DFT results

When Hf₀.₅Zr₀.₅O₂ in the tetragonal P42/nmc structure with Se substituted on 1.56% of the anion sites (zero pressure, one Hf₁₆Zr₁₆O₆₃Se SQS) is calculated with r²SCAN+rVV10 (remark: not checked against measurements; the tetragonal cell is distorted, and is tetragonal only on average), the shortest lattice parameter of the pseudocubic cell is 5.099 angstrom, the length of the middle pseudocubic axis is 5.112 angstrom and the longest edge of the pseudocubic cell is 5.246 angstrom.

We ran GGA-PBEsol on antipolar orthorhombic (Pbca) HfO2 with Gd on 6.25% of the cation sites and compensating vacancies on 1.56% of the O sites (clamped to the polar phase's (001) plane at 0% biaxial strain, in its own lowest orientation, one quasi-random Hf30Gd2O63 cell) (remark: not checked against measurements) and found that its shortest lattice parameter of the pseudocubic cell is 5.036 angstrom, its length of the middle pseudocubic axis is 5.066 angstrom and its longest edge of the pseudocubic cell is 5.247 angstrom.

When antipolar orthorhombic (Pbca) Hf0.5Zr0.5O2 with Si on 3.12% of the cation sites and Ce on 3.12% of the cation sites (stress-free, one quasi-random Hf15Zr15SiCeO64 cell) is calculated with LDA (remark: not checked against measurements), the shortest lattice parameter of the pseudocubic cell is 4.972 angstrom, the length of the middle pseudocubic axis is 5.026 angstrom and the longest edge of the pseudocubic cell is 5.186 angstrom.

We ran LDA on antipolar orthorhombic (Pbca) HfO2 with La on 9.38% of the cation sites and P on 9.38% of the cation sites (stress-free, one quasi-random Hf26La3P3O64 cell) (remark: not checked against measurements) and found that its shortest lattice parameter of the pseudocubic cell is 4.985 angstrom, its length of the middle pseudocubic axis is 5.019 angstrom and its longest edge of the pseudocubic cell is 5.256 angstrom.

When Pr-doped m-Hf₀.₅Zr₀.₅O₂ (P21/c), 6.25 cat% Pr, with 1.56% compensating O vacancies (zero pressure, one Hf₁₅Zr₁₅Pr₂O₆₃ SQS) is calculated with r²SCAN (remark: not checked against measurements), the shortest lattice parameter of the pseudocubic cell is 5.170 angstrom, the length of the middle pseudocubic axis is 5.232 angstrom and the longest edge of the pseudocubic cell is 5.343 angstrom.

We ran r²SCAN on the polar Pca2₁ phase of Hf₀.₅Zr₀.₅O₂ with 3.12 cat.% Be and compensating vacancies on 1.56% of O sites (coherent with the (001) plane of the polar phase at 0% biaxial strain, in its own most stable orientation, one SQS supercell (Zr₁₆Hf₁₅BeO₆₃)) (remark: not checked against measurements) and found that its shortest lattice parameter of the pseudocubic cell is 5.049 angstrom, its length of the middle pseudocubic axis is 5.096 angstrom and its longest edge of the pseudocubic cell is 5.261 angstrom.

We ran GGA-PBEsol on P21/c Hf₀.₅Zr₀.₅O₂ with 6.25% of the cations replaced by Y and 3.12% by W (zero pressure, one Zr₁₅Hf₁₄Y₂WO₆₄ SQS) (remark: not checked against measurements) and found that its shortest lattice parameter of the pseudocubic cell is 5.126 angstrom, its length of the middle pseudocubic axis is 5.204 angstrom and its longest edge of the pseudocubic cell is 5.293 angstrom.

We ran GGA-PBEsol on antipolar Pbca HfO₂ co-doped with 3.12% La on the cation sublattice and 1.56% H on the anion sublattice (zero pressure, one Hf₃₁LaO₆₃H SQS) (remark: not checked against measurements) and found that its shortest lattice parameter of the pseudocubic cell is 5.009 angstrom, its length of the middle pseudocubic axis is 5.064 angstrom and its longest edge of the pseudocubic cell is 5.227 angstrom.

We ran r²SCAN on P21/c Hf₀.₅Zr₀.₅O₂ with 3.12% of the cations replaced by Ge and 3.12% by Ce (zero pressure, one Hf₁₅Zr₁₅GeCeO₆₄ SQS) (remark: not checked against measurements) and found that its shortest lattice parameter of the pseudocubic cell is 5.141 angstrom, its length of the middle pseudocubic axis is 5.180 angstrom and its longest edge of the pseudocubic cell is 5.350 angstrom.

We ran GGA-PBEsol on antipolar orthorhombic (Pbca) ZrO2 with N on 1.56% of the anion sites and Cl on 1.56% of the anion sites (Zr₃₂O₆₂NCl supercell, cell shape and volume relaxed to zero stress) (remark: not checked against measurements) and found that its shortest lattice parameter of the pseudocubic cell is 5.041 angstrom, its length of the middle pseudocubic axis is 5.090 angstrom and its longest edge of the pseudocubic cell is 5.263 angstrom.

We ran r²SCAN on P21/c ZrO₂ with 6.25% of the cations replaced by Sn (coherent with the (111) plane of the polar phase at +2% biaxial strain, in its own most stable orientation, one SQS supercell (Zr₃₀Sn₂O₆₄)) (remark: not checked against measurements) and found that its shortest lattice parameter of the pseudocubic cell is 4.988 angstrom, its length of the middle pseudocubic axis is 5.161 angstrom and its longest edge of the pseudocubic cell is 5.343 angstrom.

When polar orthorhombic (Pca21) Hf0.5Zr0.5O2 with Mg on 6.25% of the cation sites and compensating vacancies on 3.12% of the O sites (clamped to the polar phase's (111) plane at +2% biaxial strain, in its own lowest orientation, one quasi-random Hf15Zr15Mg2O62 cell) is calculated with GGA-PBEsol (remark: not checked against measurements), the shortest lattice parameter of the pseudocubic cell is 5.083 angstrom, the length of the middle pseudocubic axis is 5.118 angstrom and the longest edge of the pseudocubic cell is 5.217 angstrom.

We ran r²SCAN on Pbca-Hf₀.₅Zr₀.₅O₂ (antipolar orthorhombic polymorph) (coherent with the (011) plane of the polar phase at -1% biaxial strain, in its own most stable orientation, one SQS supercell (Hf₁₆Zr₁₆O₆₄)) (remark: not checked against measurements) and found that its shortest lattice parameter of the pseudocubic cell is 5.026 angstrom, its length of the middle pseudocubic axis is 5.075 angstrom and its longest edge of the pseudocubic cell is 5.214 angstrom.

When tetragonal (P42/nmc) ZrO₂ co-doped with 6.25 at.% Mg and 6.25 at.% Mo (cation basis) (zero pressure, one Zr₂₈Mg₂Mo₂O₆₄ SQS) is calculated with r²SCAN (remark: not checked against measurements), the shortest lattice parameter of the pseudocubic cell is 5.089 angstrom, the length of the middle pseudocubic axis is 5.108 angstrom and the longest edge of the pseudocubic cell is 5.229 angstrom.

We ran LDA on carbon-doped t-ZrO₂ (P42/nmc), anion-site dopant fraction 1.56%, compensating oxygen-vacancy fraction 1.56% of O sites (Zr₃₂CO₆₂ supercell, cell shape and volume relaxed to zero stress) (remark: not checked against measurements) and found that its shortest lattice parameter of the pseudocubic cell is 5.040 angstrom, its length of the middle pseudocubic axis is 5.040 angstrom and its longest edge of the pseudocubic cell is 5.094 angstrom.

When Pca2₁ ZrO₂ (εxx = εyy = -1% referred to the polar phase's (101) plane, this phase's own lowest-energy orientation) is calculated with LDA (remark: not checked against measurements), the shortest lattice parameter of the pseudocubic cell is 4.966 angstrom, the length of the middle pseudocubic axis is 5.026 angstrom and the longest edge of the pseudocubic cell is 5.213 angstrom.